DFT results

niobium tin platinum telluride (NbSnPtTe6) (#146), under biaxial strain of +2% in the (0001) plane, other dimensions fixed
functional: HISS
density of states within about 0.2 eV of the Fermi level: 0.344 states/eV per atom

Fe2TeSeS2 (Pm)
functional: HLE17
density of states within about 0.2 eV of the Fermi level: 0.205 states/eV per atom

Y-Au-Zn compound Y4AuZn (#123), -1.2% equibiaxial strain in (001)
functional: DFT-PBEsol
density of states within about 0.2 eV of the Fermi level: 1.493 states/eV per atom
energy relative to the unstrained cell: 1.692 meV/atom
mean in-plane stress, positive in tension: -0.993 GPa

Ti6Si2BC (#12)
functional: DFT-r2SCAN
density of states within about 0.2 eV of the Fermi level: 0.615 states/eV per atom

titanium carbide (Ti6C) (#162)
functional: DFT (LDA)
density of states within about 0.2 eV of the Fermi level: 0.992 states/eV per atom

NbRh2 (I4/mmm)
functional: r2SCAN+rVV10
density of states within about 0.2 eV of the Fermi level: 0.949 states/eV per atom
mean Fermi velocity: 4.905 10⁵ m/s

cesium lutetium bismuth sulfide (Cs2Lu2Bi2S) (#139)
functional: BLYP
density of states within about 0.2 eV of the Fermi level: 0.280 states/eV per atom

cobalt hafnium germanide (Co2HfGe2) (#139)
functional: rVV10
density of states within about 0.2 eV of the Fermi level: 0.680 states/eV per atom

Rh-Ni-Al compound Rh2NiAl4 (#166), -4.5% equibiaxial strain in (0001)
functional: DFT-HSE06
density of states within about 0.2 eV of the Fermi level: 0.206 states/eV per atom
energy relative to the unstrained cell: 61.63 meV/atom
mean in-plane stress, positive in tension: -15.54 GPa

vanadium tin platinum selenide (VSnPtSe6) (#156)
functional: r2SCAN+rVV10
density of states within about 0.2 eV of the Fermi level: 0.333 states/eV per atom
spin polarisation near the Fermi level: 74.02 %
largest spin moment on one atom: 1.689 μB

Pd-Au-Sn compound PdAuSn6 (#148), at the lattice parameters of NiAuSn6
functional: DFT-HSE06
density of states within about 0.2 eV of the Fermi level: 0.278 states/eV per atom

Yb-Ru-In compound YbRuIn2 (#63)
functional: DFT-r2SCAN
remark: doubtful
density of states within about 0.2 eV of the Fermi level: 1.919 states/eV per atom